Simulation summary

bare Mo(110), tetraisopropoxohafnium adsorbed, 1.54 nm² cell | r2SCAN+rVV10 | shortest distance from the molecule's Hf to the surface's Mo: 2.82 Å | shortest distance from the molecule's O to the surface's Mo: 2.11 Å | Δd_max(Hf–O)/d0 upon adsorption: 11 % | q_Bader of the adsorbed molecule: -0.57 e